First-principles data

Task: estimate the r²SCAN+rVV10 result for an orthorhombic (Pca2_1) HfO2(001) ferroelectric capacitor with Ti-terminated TiN(111) electrodes at zero bias (8 cation planes thick, rock-salt TiN strained to fit the film, abrupt single-domain model, polarization counted from cubic fluorite, with 1/2 O removed and 1/2 N added for each outermost cation at its top interface, polarized toward the top interface, at the interface that the polarization points toward) (remark: not checked against measurements; the film reconstructed here).
Answer: number of contacts per unit area between film N and electrode Ti atoms 11.5 per nm², min. contact length (film N to electrode Ti) 2.07 Å, mean separation of film N and electrode Ti atoms in contact across the interface 2.16 Å, number of contacts per unit area between film O and electrode Ti atoms 11.5 per nm², min. contact length (film O to electrode Ti) 2.09 Å and mean separation of film O and electrode Ti atoms in contact across the interface 2.14 Å

Task: estimate the r²SCAN+rVV10 result for (0001)-oriented wurtzite Al0.67Sc0.33N between short-circuited titanium-terminated TiN(111) electrodes (8 cation planes thick, ordered alloy with zigzag chains of the rarer cation, rock-salt TiN strained to fit the film, single domain, with Si in place of all the outermost cations at its top interface, polarized toward the top interface, at the interface that the polarization points away from) (remark: not checked against measurements; the electrode is strained by up to 5.6%).
Answer: number of contacts per unit area between film N and electrode Ti atoms 25.3 per nm², min. contact length (film N to electrode Ti) 2.21 Å, mean separation of film N and electrode Ti atoms in contact across the interface 2.30 Å, number of contacts per unit area between film Al and electrode Ti atoms 14.5 per nm², min. contact length (film Al to electrode Ti) 2.64 Å and mean separation of film Al and electrode Ti atoms in contact across the interface 2.88 Å